| Compound | Symmetry | System | Theory | Remark | Result |
|---|---|---|---|---|---|
| Q³ α-cristobalite SiO$_2$(101) surface (4.9 SiOH nm⁻²) | - | band of the bend of CH bonded to two C and Hf (the 5th highest in wavenumber of 6 such; 4 modes per cell) at the reacting site after the step O-H* + HfCp2Me2 → O-Hf(C5H5)2Me* + CH4, lateral cell size 1.6 nm² | r2SCAN+rVV10 | not checked against measurements; the product may have lower forms | infrared intensity (per cell, field normal to the surface) 29 km/mol |
| indium gallium oxide (amorphous, 1 In per 1 Ga) | - | O atom (bonded to 3 In and 1 Ga at 1.94 to 2.25 Å), melt-quench model no. 8, without defects | HSE06 on r2SCAN geometries | such values missed their lab check; a learned potential made the glass; the sign means little, as η is near 1 | quadrupole coupling C_Q of ¹⁷O -2.24 MHz |
| thermal ALD of Ir on Ir(111) from Ir(CH2CHCH2)(CO)3, then (CH3)3CNH2 | - | doses: 10 Pa for 2 s then 100 Pa for 10 s, with 5 s purges | a mean-field microkinetic model on r2SCAN+rVV10//rev-vdW-DF2 (worse than guessing on published processes) | this model missed its lab check; the model has no sink for the precursor's carbon, so any that stays limits growth; no growth of Ir, with solid C favoured; that may be false, as this functional puts deposition too far uphill; a gap in growth may be false, as a full layer can jam in the model | net Ir growth per cycle (200 °C) 0.00 atoms/nm² |
| first intermediate in the aqueous oxidation of the Ge-Sn bond of GeF3-SnH3 (a cluster model of GeSn) by HO2⁻ | - | 3 further explicit waters, etchant at 1 mol/L, multistep oxidation; at this point: adduct | ωB97M-V/SMD//B3LYP-D4 | - | Ge-Sn Wiberg bond order (bond to the leaving group) 0.84; intrinsic atomic orbital charge on the central Ge 1.33 e; intrinsic atomic orbital charge on the leaving Sn 0.63 e; Ge-O Wiberg bond order (new bond) 0.32 |
| chlorinated monoclinic HfO$_2$($\bar{1}$11) (2.3 terminal Cl nm⁻², 6.9 bridging Cl nm⁻²) | - | recoil ejection of Cl from the surface, Cl atom 0.47 Å below the topmost atom, with 3 Cl-Hf bonds to the surface, recoil along the outward surface normal, 1.31 nm² cell, 0 K | r2SCAN | not checked against measurements | frozen-atom removal energy (to take neutral Cl far away with every atom frozen) 5.04 eV |
| ZB AlN containing 16.7% strontium and 16.7% germanium (cation basis) | - | 0 GPa, Al$_{32}$Sr$_8$Ge$_8$N$_{48}$ quasirandom supercell, single configuration | LDA | not checked against measurements | lattice constant a 4.531 Å |
| gallium zinc oxide (amorphous, 1 Ga per 1 Zn) | - | O atom (bonded to 1 Ga and 3 Zn; to 1 Ga and 2 Zn without the defect; 2.70 Å from the defect) at interstitial H (charge -1; as H on metal; nearest metals Zn at 1.6 Å, Zn at 1.8 Å, Ga at 2.9 Å, Zn at 3.2 Å and Zn at 3.3 Å) | LAK on r2SCAN geometries | such values missed their lab check; a learned potential made the glass; usually not the lowest form at this charge | quadrupole coupling C_Q of ¹⁷O 2.72 MHz |
| GaAlSb2 | P-4m2 | Ta on Al's site, an ordered alloy, with the pure elements as reservoirs | rev-vdW-DF2 with HSE06 band edges | not checked against measurements | formation energy with Fermi level in mid gap 3.17 eV; most stable charge with Fermi level in mid gap 0.00 e |
| loss of one H atom from adsorbed CH$_3$CH$_2$I to the Mo(110) surface, leaving CH$_3$CHI* and H*, at an oxygen precoverage of 10.7 atoms per nm² | - | simulation cell of 1.12 nm² in the surface plane | RPBE//rev-vdW-DF2 | not checked against measurements; the layer rearranges into a higher form than its reference, and a lower one may exist; an adsorbed state may be short-lived; the layer rearranges into a lower form than its reference; the layer has a lower arrangement that the search missed | reaction energy (each species adsorbed separately) 0.92 eV |
| 2H-AlN | - | Ag$_\text{Al}$ center, charge +1, spin 3/2, about C3v symmetry, nucleus: N with 3 Al at 1.89 Å and 1 Ag at 2.13 Å, 2.13 Å from the atom with the most spin | r2SCAN on HSE06 geometries | in a test radical the isotropic part was over 25% off the all-electron value | isotropic ¹⁴N hyperfine coupling a 9.75 MHz; axial ¹⁴N hyperfine coupling b (A∥ = a + 2b) 6.34 MHz |
| wurtzite GaN | P6$_3$mc, no. 186 | Ir$_\text{i}$ center, charge 0, spin 1/2, about Cs symmetry, nucleus: Ga with 4 N at 1.95 to 1.99 Å and 1 Ir at 2.58 Å, 2.58 Å from the atom with the most spin, mean of 2 alike | r2SCAN on HSE06 geometries | the isotropic part lacks core polarization; in a test radical the isotropic part was over 25% off the all-electron value | isotropic ⁶⁹Ga hyperfine coupling a -14.0 MHz; axial ⁶⁹Ga hyperfine coupling b (A∥ = a + 2b) 0.62 MHz |
| the gas-phase dissociative ionization e⁻ + Ni(OH)(dmap) → Ni(dmap)⁺ + OH + 2 e⁻ | - | dmap: 1-dimethylamino-2-propoxo | PBE0-D3(BJ)//ωB97X-D3(BJ) | not checked against measurements | thermochemical threshold energy at 0 K 10.41 eV |
| InGaZnO4 | P2/m | Au on Ga's site, Ga and Zn ordered in rows, charge -1, spin 1/2, about Cs symmetry, nucleus: In with 6 O at 2.15 to 2.22 Å, 3.64 Å from the atom with the most spin, mean of 2 alike | r2SCAN on HSE06 geometries | - | quadrupole coupling eQVzz/h of ¹¹⁵In 156 MHz; net spin on the atom (in its Voronoi cell) 0.000 electrons |
| Mg at the Σ27(115)[1$\bar{1}$0] STGB in fcc Cu | - | solute swapped for a Cu atom 0.3 Å from the plane of the boundary, one per 1.00 nm² of boundary area | r2SCAN | this method missed its lab check | segregation energy from a substitutional site in bulk Cu (negative if bound) -0.03 eV |
| reaction Al(hfac)Cl* → Al(hfac)* + Cl* on Al/Cu-terminated η2-CuAl(001) (axes b < c < a) | - | hfac: hexafluoroacetylacetonate | harmonic transition-state theory on rev-vdW-DF2 | this method missed its lab check on barriers | log10 of the forward rate constant in s⁻¹ (200 °C) 6.0; log10 of the forward rate constant in s⁻¹ (300 °C) 7.2; log10 of the forward rate constant in s⁻¹ (400 °C) 8.0; log10 of the backward rate constant in s⁻¹ (300 °C, per site at unit coverages) 10.9 |
| TS of the oxidative addition IrH(PF$_3$)$_3$(g) + Si$_2$H$_6$(g) → IrH(SiH$_3$)$_2$(PF$_3$)$_3$(g) | - | singlet PES | ωB97X-D3(BJ) | - | magnitude of the imaginary frequency 88 cm-1; total Hirshfeld charge on the first reactant's atoms 0.06 e |